DFT results

crystal	symmetry	functional	remark	highest zone-center phonon [cm⁻¹]
Cu3AsSe3	R3c	SevenNet-l3i5 (machine-learned potential)	without LO-TO splitting	217
LiAgGeN2	P-4m2	SevenNet-l3i5 (machine-learned potential)	without LO-TO splitting	697
Pd4Au5	C2/m	PET-MAD-S 1.6 (machine-learned potential)	without LO-TO splitting	167
ScTiRu	P-62m	PET-OMat-S (machine-learned potential)	without LO-TO splitting	277
La4SiSbSe2	Imma	SevenNet-0 (machine-learned potential)	without LO-TO splitting	203
Zr3PtNiCuAl3	P-6	EAM (force field)	without LO-TO splitting	322
Pd2NiSn	P4/mmm	HSEsol	without LO-TO splitting	228
Ru4Co2NiAl7	C2/m	PET-OMat-S (machine-learned potential)	without LO-TO splitting	366
ordered Nb2In0.5Al0.5C	P-6m2	PET-OMat-S (machine-learned potential)	without LO-TO splitting	632
Hf2ZrCo3	P4/mmm	r2SCAN	doubtful; without LO-TO splitting	225
Ca2SnSe4	Cmmm	PBEsol	without LO-TO splitting	242
NbZrW2C4	P2/m	PBEsol	without LO-TO splitting	702
Sn7Te	Fm-3m	MACE-MPA-0 (machine-learned potential)	without LO-TO splitting	94
Ta2NbGe3C6	P3m1	MACE-MPA-0 (machine-learned potential)	without LO-TO splitting	620
PbGeTeO6	P-6c2	SevenNet-l3i5 (machine-learned potential)	without LO-TO splitting	675
PbLaFeSnO6	Pc	PBEsol	not the ground state; without LO-TO splitting	642
Sc4AlSiNO8	P2_1/c	HSE06	without LO-TO splitting	1066
VCrNi12In2	I4/mmm	PET-OMat-S (machine-learned potential)	without LO-TO splitting	284
Mg2CaBN3	P6_3/mmc	PET-OMAD-S (machine-learned potential)	without LO-TO splitting	1747
Ga2CuAgO4	P-6m2	PBEsol	without LO-TO splitting	725
ordered Si0.5Sn0.5	P6_3mc	vdW-DF-cx	without LO-TO splitting	343
MgZnSiAl2	I4mm	PBEsol	without LO-TO splitting	397
ordered Hf0.25Zr0.75S0.75Se1.25	Cm	PET-OMat-S+D3(BJ) (machine-learned potential)	without LO-TO splitting	317
NaInGeS4	I-4	MACE-MPA-0+D3(BJ) (machine-learned potential)	without LO-TO splitting	382
Ti2Pt3	Cmcm	PET-OMat-S (machine-learned potential)	without LO-TO splitting	284
Ti2CrAg	P4/mmm	PBEsol	without LO-TO splitting	287
NiCu5Al4	P3m1	EAM (force field)	without LO-TO splitting	282
SrAu2Se2	C2/c	PET-OMat-S (machine-learned potential)	doubtful; without LO-TO splitting	219
NiMn2NbO6	P1	CHGNet 0.3.0 (machine-learned potential)	without LO-TO splitting	622
Mg3In2O6	R3m	SevenNet-l3i5 (machine-learned potential)	without LO-TO splitting	638
FePd2Ni5	I4/mmm	EAM (force field)	without LO-TO splitting	287
YCuC	P42/mmc	PBEsol	without LO-TO splitting	756